{"compound": "a-InGaZnO₄ obtained at a quenching rate of 3 K ps⁻¹", "system": "Ga atom (bonded to 4 O at 1.83 to 1.85 Å), defect-free quenched configuration #1", "method": "HSE06 on r2SCAN geometries", "remark": "such values missed their lab check; a learned potential made the glass", "⁷¹Ga QCC (C_Q) [MHz]": 24.3}
{"compound": "Ru(0001), with a quarter layer of O in hcp hollows (2×2)", "system": "C atom (in C3H7ClSi; bonded to 2 H, C and Si) of reacted Si(nPr)Cl3 (split into C3H7ClSi (on O and Ru) and 2 × Cl (on Ru)), coverage 0.99 per nm²", "method": "RPBE ΔSCF on r2SCAN+rVV10 geometries", "remark": "its lab check passed, but had no case like this; other products may be lower", "C 1s core-level binding energy (CLBE, Fermi-level reference, aligned to one measured peak) [eV]": 283.75}
{"compound": "aniline adsorbed on dried amorphous SiO2, with strained, exposed Si and 1.4 free OH per nm²", "system": "coverage 0.69 per nm², intact", "method": "HSE06-D3//r2SCAN+rVV10", "remark": "the same calculation in r2SCAN+rVV10 missed its lab check; one small patch, and a learned potential made the glass; the surface is metastable, as it has a lower form", "E_ads (negative for stable adsorption) [eV]": -1.85}
{"compound": "La-doped wurtzite GaN with La on 8.33% of cation sites", "system": "stress-free, Ga₄₄La₄N₄₈ SQS supercell, one configuration, monodomain", "method": "r2SCAN+rVV10", "electronic (clamped-ion) part of the piezoelectric coefficient e33 [C m⁻²]": -0.93, "internal-strain part of the piezoelectric stress constant e33 [C m⁻²]": 1.85, "clamped-ion elastic constant C33 [GPa]": 412}
{"compound": "product complex of the vapor-phase ligand redistribution MoCl₄ + AlI₃ → MoCl₃I + AlClI₂", "system": "triplet spin state", "method": "PW6B95-D3(BJ)//ωB97X-D3(BJ)", "remark": "not checked against measurements", "ΔH_298 with respect to the isolated reactants [kJ/mol]": -100.7}
{"compound": "4H-silicon carbide", "system": "tantalum incorporated on the silicon sublattice, lowest-energy structure taken separately for each charge", "method": "HSE06", "remark": "not checked against measurements", "hydrostatic strain-induced shift in formation energy for charge state q = 0 at ΔV/V = -1.5% [meV]": 185, "hydrostatic strain-induced shift in formation energy for charge state q = 0 at ΔV/V = +1.5% [meV]": -180, "ΔE_form (-2% biaxial strain, (001) plane, q = 0) [meV]": 561, "ΔE_form (+2% biaxial strain, (001) plane, q = 0) [meV]": -568, "E_form(ε = -1%) − E_form(ε = 0), uniaxial σ ∥ [100], q = 0, lowest-energy orientation [meV]": 84, "E_form(ε = +1%) − E_form(ε = 0), uniaxial σ ∥ [100], q = 0, lowest-energy orientation [meV]": -139}
{"compound": "GaAs", "space_group": "F-43m", "system": "Ge on Ga's site at the extrinsic stacking fault on (111), charge +1", "method": "PBEsol on rescaled r2SCAN geometries (VASP)", "remark": "not checked against measurements; uncertain by about 0.005 eV from the potential step across the fault", "dopant segregation energy at the site closest to the fault plane, taken from the side of the polar fault with the lower dopant energy, negative values meaning segregation is favored [eV]": -0.003, "dopant segregation energy at the most favorable site near the fault, taken from the side of the polar fault with the lower dopant energy, negative values meaning segregation is favored [eV]": -0.008}
{"compound": "polar orthorhombic (Pca21) HfO2 with Ba on 3.12% of the cation sites and compensating vacancies on 1.56% of the O sites", "system": "(111) film at -2% biaxial strain, one quasi-random Hf31BaO63 cell, uniform polarization reversal with oxygen crossing the cation planes, through Pbcm", "method": "r2SCAN", "remark": "the same calculation in r2SCAN+rVV10 missed its lab check; real films switch at far lower fields", "intrinsic Ec from the steepest slope of the path (forward) [MV/cm]": 18.7, "backward intrinsic coercive field (maximum-slope estimate from the switching path) [MV/cm]": 21.6}
{"compound": "diamond cubic Si", "space_group": "Fd-3m", "system": "Sn on Si's site next to a vacancy of Si, charge +1, spin 1/2, about C2h symmetry, nucleus: Si with 4 Si at 2.36 to 2.39 Å, 3.92 Å from the atom with the most spin, mean of 2 alike", "method": "HSE06", "remark": "sensitive to the k-mesh", "Voronoi spin population of the atom [electrons]": 0.014, "s contribution to the site's PAW-sphere spin magnetisation [electrons]": 0.001, "Np↑ − Np↓ in the atom's PAW sphere [electrons]": 0.006}
{"compound": "the gas-phase reaction Ti(MeCp)I3 → Ti(MeCp)I2 + I", "method": "r2SCAN-D4//PBE0-D3(BJ)", "BDE at 298 K [kJ/mol]": 232.2}
{"compound": "isolated neutral Ga–Kr atom pair", "system": "lowest-energy state found, with respect to the isolated atoms", "method": "scalar-relativistic ωB97M-V", "remark": "not checked against measurements", "pair potential V(r) at r = 1.2 Å [eV]": 58.46, "pair potential V(r) at r = 1.3 Å [eV]": 39.96, "pair potential V(r) at r = 1.4 Å [eV]": 27.49, "pair potential V(r) at r = 1.5 Å [eV]": 19.03, "pair potential V(r) at r = 1.6 Å [eV]": 13.27, "pair potential V(r) at r = 1.8 Å [eV]": 6.621}
{"compound": "gas-phase dissociative electron attachment e⁻ + WO2(OEt)2 → WO(OEt)2 + O⁻", "method": "r2SCAN-D4//ωB97X-D3(BJ)", "remark": "not checked against measurements", "reaction threshold energy from thermochemistry at 0 K [eV]": 5.79}
{"compound": "missing O atom with 2 H atoms added, near the boundary of amorphous Al₂O₃ on amorphous InGaZnO₄", "system": "depth in a-InGaZnO₄ = 0.7 Å, relative to interface 2", "method": "HISS", "remark": "one site in one model; one charge is only metastable; the glass itself may hold the carrier; the same calculation in HSE06 missed its lab check", "(+2/0) charge transition level above the a-InGaZnO₄ VBM [eV]": 3.99}
{"compound": "bare W(110) slab", "system": "reaction Mo(NtBu)2(NMe2)2 → Mo(NtBu)2(NMe2)* + NMe2* (Mo(NtBu)2(NMe2)2 = bis(tert-butylimido)bis(dimethylamido)molybdenum) at a full inhibitor layer of bis(dimethylamino)dimethylsilane (bound by SiMe2(NMe2)2 → SiC4H12N* + C2H6N*; 1.3 per nm²), less one molecule per cell,, simulation cell cross-section 1.48 nm²", "method": "r2SCAN+rVV10", "remark": "an unconfirmed saddle; the inhibitors move aside, over an unknown barrier", "transition-state Bader charge of the reacting Mo atom [e]": 1.35, "transition-state Bader charge of the reacting N atom [e]": -1.19}
{"compound": "gaseous Nb(vinyl)Cl3", "system": "name: trichloro(vinyl)niobium", "method": "ωB97M-V//ωB97X-D3(BJ)", "remark": "not checked against measurements", "adiabatic EA [eV]": 2.31}
{"compound": "bare α-Al2O3(0001)", "system": "surface Al atom (bonded to 3 O, and to C and Zn of the adsorbate; 0.3 Å above the adsorbate-free surface's top heavy atom) beside intact adsorbed ZnEt2, coverage 0.73 per nm²", "method": "r2SCAN ΔSCF on r2SCAN+rVV10 geometries", "remark": "its lab check passed, but had no case like this; its calibration, in a metal, may not carry over; at best metastable, as a reacted form is lower", "Al 2p3/2 core-electron binding energy (CEBE) from the adsorbate-free substrate's vacuum level on a scale anchored to one measured line [eV]": 78.82}
{"compound": "an isolated pair of neutral Ne and Si atoms", "system": "lowest electronic state found, relative to the separate atoms", "method": "scalar-relativistic PBE0", "remark": "not checked against measurements", "pair potential V(r) at r = 2.4 Å [eV]": 0.117, "pair potential V(r) at r = 2.6 Å [eV]": 0.044, "pair potential V(r) at r = 2.8 Å [eV]": 0.011}
{"compound": "amorphous Ta₂O₅ film surface with an areal OH density of 4.7/nm²", "system": "reaction C5H13O3Si* + H2 → C5H14O3Si + H* at a full inhibitor layer of trimethoxy(propyl)silane (bound by Si(nPr)(OMe)3 + H* → SiC5H13O2* + CH4O; 1.6 per nm²), simulation cell cross-section 1.27 nm²", "method": "HSE06-D3(BJ)//r2SCAN+rVV10", "remark": "r2SCAN+rVV10 missed its lab check on layers' densities and losses; one patch of a glass that a learned potential made; the slab has a lower form", "transition-state energy relative to the adsorbed state [eV]": 1.87, "ΔETS (vs. separated reactants) [eV]": 1.77, "energy of the adsorbed products relative to the separated reactants [eV]": 1.63, "overall energy change of reaction from isolated reactants to isolated products [eV]": 3.12, "energy of desorption of the volatile product [eV]": 1.49}
{"compound": "the Σ57 (871)[-111] symmetric tilt grain boundary in bcc Mo", "method": "PBEsol", "remark": "not checked against measurements", "work of separation [J m-2]": 4.96}
{"compound": "baddeleyite-type hafnia", "system": "technetium incorporated on the hafnium sublattice, net spin moment: 2 μB for charge +1, 3 μB for charge 0", "method": "DD-r2SCAN", "remark": "the host also self-traps holes; such values missed their lab check", "vertical emission energy for recombination of a valence band hole with the defect in charge state 0 [eV]": 0.78, "vertical optical transition energy for hole ionization at q = +1 [eV]": 3.76}
{"compound": "β-Si₃N₄(0001) with NH₂ at 6.0 × 10¹⁴ cm⁻² and NH at 6.0 × 10¹⁴ cm⁻²", "system": "reaction N-SiH2I* + H → N-SiHI* + H2 (hydrogen abstraction by a radical; following N-H* + SiH2I2 → N-SiH2I* + HI; the grafted Si is bonded to one NH of the surface), slab area 1.50 nm² per cell", "method": "HSE06-D3(BJ)//r2SCAN+rVV10 with a CCSD(T) cluster correction", "remark": "not checked against measurements; no saddle was found", "overall kinetic barrier (largest E_later − E_earlier over all pairs of states, counting desorption) [eV]": 0.07}
{"compound": "one Ti atom on a free-standing 1H-WSe₂ sheet with an O impurity on one Se site of the upper surface", "method": "RPBE on r2SCAN+rVV10 geometries", "remark": "the same calculation in r2SCAN+rVV10 missed its lab check", "energy at the top of the pass-through barrier, relative to the atom far from the sheet [eV]": -0.02, "energy change from an adatom on the pristine sheet to the transition state for crossing the sheet [eV]": 1.16}
{"compound": "breaking of the Si-N bond by H₂PO₄⁻(aq) in SiN_x modeled as the cluster Si(NH₂)₂(OH)-NHSiH₃", "system": "plus 3 explicit H2O, etchant conc. 1 M, proceeding associatively", "method": "LC-ωPBE-D3(BJ)/SMD//B3LYP-D4", "remark": "this method missed its lab check", "ΔG of the reactant complex vs. separated reactants (25 °C) [kJ/mol]": 3.1, "ΔG_TS1 referenced to the separate reactants (Si–O bond making and H transfer, T = 25 °C) [kJ/mol]": 34.6, "G(first intermediate, adduct) − G(separated reactants) at 25 °C [kJ/mol]": -32.3, "ΔG of TS2 vs. separated reactants (H transfer, 25 °C) [kJ/mol]": -12.1, "Gibbs energy ΔG of the 2nd intermediate (addition complex) relative to the infinitely separated reactants at 25 °C [kJ/mol]": -21.0, "relative Gibbs energy of the post-reaction complex (25 °C, separated reactants as zero) [kJ/mol]": -25.5}
{"compound": "aqueous-phase Ge–H scission of Ge(OH)₃-H by the OH⁻ ion", "system": "plus 3 explicit H2O, etchant conc. 1 M, proceeding associatively", "method": "PBE0-D3(BJ)/SMD//B3LYP-D4", "remark": "this method missed its lab check", "ΔG of the reactant complex vs. separated reactants (25 °C) [kJ/mol]": 3.5, "ΔG_TS1 referenced to the separate reactants (Ge–O bond making and H transfer, T = 25 °C) [kJ/mol]": 30.0, "G(first intermediate, adduct) − G(separated reactants) at 25 °C [kJ/mol]": 11.5, "ΔG(isolated reactants → transition state 2) for cleavage of the Ge–H bond at 25 °C [kJ/mol]": 86.8, "second-intermediate free energy referenced to the free reactants (bond broken, entering group bonded to the centre, 25 °C) [kJ/mol]": 74.1, "Gibbs free energy change at 25 °C from the isolated reactants to the third transition state (transfer of hydrogen) [kJ/mol]": 77.2}